Calculated properties

InGaZnO₄ quenched into the amorphous state at 270 K ps⁻¹, Ga atom (bonded to 4 O; 3.06 Å from the defect) at an O vacancy (charge 0; the missing O was bonded to 2 In and 1 Ga; nearest metals In at 1.7 Å, In at 2.1 Å, Ga at 2.4 Å, Ga at 3.1 Å and Ga at 3.4 Å) by r2SCAN meta-GGA (remark: such values missed their lab check; a learned potential made the glass; the structure isn't a minimum in HSE06) -> ⁷¹Ga quadrupolar coupling constant C_Q 15.9 MHz, η_Q 0.42